{"compound": "Heusler AlNi2Mn", "method": "PBEsol", "average DOS within approximately ±0.2 eV of the Fermi level [states/eV per atom]": 0.660, "Fermi velocity averaged over the Fermi surface [10⁵ m/s]": 4.311, "spin polarization ratio near the Fermi energy [%]": -33.29, "largest local spin magnetic moment μ_spin [μ_B]": 3.190}
{"compound": "orthorhombic Ni2Pt3Ge2Si3", "space_group": "Cmmm", "method": "r²SCAN+rVV10", "average DOS within approximately ±0.2 eV of the Fermi level [states/eV per atom]": 0.360}
{"compound": "B2 AuLu", "space_group": "Pm-3m", "system": "(001)-plane biaxial strain: +3%, cell clamped out of plane", "method": "r2SCAN", "average DOS within approximately ±0.2 eV of the Fermi level [states/eV per atom]": 0.484, "Fermi velocity averaged over the Fermi surface [10⁵ m/s]": 7.541, "avg. in-plane stress (+ = tension) [GPa]": 5.753}
{"compound": "SrNiOTe", "space_group": "Cmcm", "system": "at 4 GPa", "method": "r²SCAN+SOC", "remark": "doubtful: the average over energy may be far from the value at the Fermi level itself, and can even change the other way", "average DOS within approximately ±0.2 eV of the Fermi level [states/eV per atom]": 0.272}
{"compound": "monoclinic WMn3P2As2", "space_group": "Pm", "system": "+2.4% biaxial strain parallel to (001)", "method": "LDA", "average DOS within approximately ±0.2 eV of the Fermi level [states/eV per atom]": 0.630, "spin polarization ratio near the Fermi energy [%]": -14.18, "largest local spin magnetic moment μ_spin [μ_B]": 1.928}
{"compound": "ZrWS4", "space_group": "P2/m", "system": "at 1.5 GPa", "method": "GFN1-xTB (tight binding)", "remark": "doubtful: it relaxed to a cell whose proportions differ from the given one's by over 8%", "average DOS within approximately ±0.2 eV of the Fermi level [states/eV per atom]": 0.869}
{"compound": "B2 CoAl", "space_group": "Pm-3m", "experimental value": "Young's modulus = 300 GPa (B2, 250 K)", "method": "vdW-DF-cx", "average DOS within approximately ±0.2 eV of the Fermi level [states/eV per atom]": 0.524, "Fermi velocity averaged over the Fermi surface [10⁵ m/s]": 2.991, "Hill-averaged shear modulus G_H [GPa]": 111.6, "VRH-averaged elastic modulus E [GPa]": 277.7, "C11 [GPa]": 278.5, "C12 [GPa]": 131.8}
{"compound": "trigonal MoHfCN", "space_group": "P3m1", "method": "r2SCAN", "average DOS within approximately ±0.2 eV of the Fermi level [states/eV per atom]": 0.614, "Fermi velocity averaged over the Fermi surface [10⁵ m/s]": 3.531}
{"compound": "trigonal MoWN2", "space_group": "P-3m1", "system": "(0001)-plane biaxial strain: +1%, cell clamped out of plane", "method": "LDA", "average DOS within approximately ±0.2 eV of the Fermi level [states/eV per atom]": 0.424, "Fermi velocity averaged over the Fermi surface [10⁵ m/s]": 7.507}
{"compound": "tetragonal Ni6SbSe2", "space_group": "I4mm", "method": "WC", "average DOS within approximately ±0.2 eV of the Fermi level [states/eV per atom]": 0.893}
{"compound": "tetragonal Ti2Sr2As2OF2", "space_group": "I4/mmm", "method": "r2SCAN", "average DOS within approximately ±0.2 eV of the Fermi level [states/eV per atom]": 0.384}
{"compound": "ScVAs3I3", "space_group": "Pm", "method": "PBE+D3(BJ)", "average DOS within approximately ±0.2 eV of the Fermi level [states/eV per atom]": 0.465, "spin polarization ratio near the Fermi energy [%]": 67.45, "largest local spin magnetic moment μ_spin [μ_B]": 2.019}
{"compound": "trigonal Ga2NP", "space_group": "P3m1", "method": "revPBE+D3(BJ)", "average DOS within approximately ±0.2 eV of the Fermi level [states/eV per atom]": 0.083}
{"compound": "orthorhombic Al5Rh", "space_group": "Amm2", "method": "AM05", "average DOS within approximately ±0.2 eV of the Fermi level [states/eV per atom]": 0.404}
{"compound": "tetragonal HfCuSrO4", "space_group": "I4mm", "system": "under an applied pressure of 7.5 GPa", "method": "PBEsol", "average DOS within approximately ±0.2 eV of the Fermi level [states/eV per atom]": 0.091}
{"compound": "orthorhombic PbSi3Ge4", "space_group": "Pmm2", "method": "r2SCAN", "remark": "doubtful", "average DOS within approximately ±0.2 eV of the Fermi level [states/eV per atom]": 0.027}
{"compound": "monoclinic Zr3Hf3O2", "space_group": "C2", "method": "r2SCAN", "average DOS within approximately ±0.2 eV of the Fermi level [states/eV per atom]": 0.572}
{"compound": "tetragonal Si2GeC", "space_group": "P-4m2", "system": "ε_[110] = +0.8%, uniaxial", "method": "GFN1-xTB (tight binding)", "average DOS within approximately ±0.2 eV of the Fermi level [states/eV per atom]": 0.102, "E_strained − E_unstrained [meV/atom]": 0.378, "uniaxial stress (tension positive) [GPa]": 1.009}
{"compound": "ReMo2S3Se3", "system": "two-dimensional crystal, biaxial in-plane strain ε = -1.5%", "method": "PBEsol", "remark": "doubtful: the average over energy may be far from the value at the Fermi level itself, and can even change the other way", "average DOS within approximately ±0.2 eV of the Fermi level [states/eV per atom]": 0.693}
{"compound": "tetragonal Cu3Br2I", "space_group": "I4/mmm", "method": "PBE", "remark": "doubtful", "average DOS within approximately ±0.2 eV of the Fermi level [states/eV per atom]": 0.216}
{"compound": "tetragonal Cr2HfN3", "space_group": "I4/mmm", "method": "WC", "average DOS within approximately ±0.2 eV of the Fermi level [states/eV per atom]": 0.436, "spin polarization ratio near the Fermi energy [%]": 34.37, "largest local spin magnetic moment μ_spin [μ_B]": 2.428}
{"compound": "orthorhombic Sn2GeSi", "space_group": "Pmm2", "system": "-0.75% biaxial strain parallel to (100)", "method": "r2SCAN", "average DOS within approximately ±0.2 eV of the Fermi level [states/eV per atom]": 0.036, "E_strained − E_unstrained [meV/atom]": 1.429, "avg. in-plane stress (+ = tension) [GPa]": -1.009}
{"compound": "Ti2AuCuSi4", "space_group": "P-4m2", "system": "at 15 GPa", "method": "r2SCAN", "average DOS within approximately ±0.2 eV of the Fermi level [states/eV per atom]": 0.405}
{"compound": "monoclinic NiPt2CoSi4", "space_group": "Pm", "system": "[001]–[010] shear strain: +4.5%", "method": "PBEsol", "average DOS within approximately ±0.2 eV of the Fermi level [states/eV per atom]": 0.261, "E_strained − E_unstrained [meV/atom]": 9.686, "shearing stress [GPa]": 5.216}